Calculated properties

wurtzite GaN with 12.5% Sr and 12.5% Zr on the cation sublattice, 0 GPa, one Ga36Sr6Zr6N48 quasirandom supercell, lowest of the unconstrained ferroelectric switching paths found, 48 formula units / DFT (PBEsol) (remark: not checked against measurements) / polarization reversal barrier 65.6 meV per formula unit
Si-doped polar orthorhombic Hf0.75Zr0.25O2 (Pca2₁) with Si on 3.12% of cation sites, unstressed, a single quasi-random Hf23Zr8SiO64 supercell, uniform P reversal in which polar and spacer layers trade places / r2SCAN meta-GGA (remark: not checked against measurements; another path to the same state is lower) / polarization reversal barrier 42.2 meV per formula unit
polar orthorhombic (Pca21) HfO2 with Sr on 3.12% of the cation sites and compensating vacancies on 1.56% of the O sites, (001) film at +2% biaxial strain, one quasi-random Hf31SrO63 cell, uniform polarization reversal with the polar and spacer layers swapping roles / DFT-LDA (remark: not checked against measurements) / polarization reversal barrier 26.7 meV per formula unit / relative energy of the reversed state (initial state = 0, dopants not redistributed) 15.8 meV per formula unit / Ps along c (ΔP/2) 46.5 μC cm⁻²
polar Pca2₁ phase of Hf0.75Zr0.25O2 with 6.25 cat.% Gd and compensating vacancies on 1.56% of O sites, stress-free, single Hf23Zr7Gd2O63 special quasirandom structure, collective polarization reversal through the Pbcm intermediate with oxygen crossing the cation planes / r2SCAN meta-GGA (remark: not checked against measurements) / polarization reversal barrier 162.6 meV per formula unit / relative energy of the reversed state (initial state = 0, dopants not redistributed) 3.0 meV per formula unit / Ps along c (ΔP/2) 67.7 μC cm⁻²
wurtzite AlN with 12.5% Ga and 12.5% Lu on the cation sublattice, 0 GPa, one Al36Ga6Lu6N48 quasirandom supercell, spatially uniform +P to −P switching through P6_3/mmc / DFT-LDA (remark: not checked against measurements) / polarization reversal barrier 193.1 meV per formula unit / relative energy of the reversed state (initial state = 0, dopants not redistributed) -1.2 meV per formula unit / Ps along c (ΔP/2) 127.8 μC cm⁻²
Mg/Nb co-substituted Pca2₁ ZrO2 (Mg on 6.25% of cation sites, Nb on 12.5% of cation sites), 0 GPa, one Zr26Nb4Mg2O64 quasirandom supercell, lowest of the unconstrained ferroelectric switching paths found, 32 formula units / r2SCAN+rVV10 (remark: not checked against measurements) / polarization reversal barrier 26.9 meV per formula unit
polar Pca2₁ phase of Hf0.5Zr0.5O2 with 6.25 cat.% Sr and compensating vacancies on 3.12% of O sites, film orientation (111), biaxial strain 0%, one Hf15Zr15Sr2O62 SQS, switching path: uniform, via Pbcm, oxygen through the cation planes / r2SCAN meta-GGA (remark: not checked against measurements) / polarization reversal barrier 141.1 meV per formula unit / relative energy of the reversed state (initial state = 0, dopants not redistributed) 0.7 meV per formula unit / Ps along c (ΔP/2) 63.6 μC cm⁻²
polar orthorhombic (Pca21) HfO2 with Ce on 12.5% of the cation sites, (001) film at 0% biaxial strain, one quasi-random Hf28Ce4O64 cell, uniform polarization reversal with oxygen crossing the cation planes, through Pbcm / r2SCAN+rVV10 (remark: not checked against measurements) / polarization reversal barrier 164.0 meV per formula unit / relative energy of the reversed state (initial state = 0, dopants not redistributed) -0.3 meV per formula unit / Ps along c (ΔP/2) 71.4 μC cm⁻²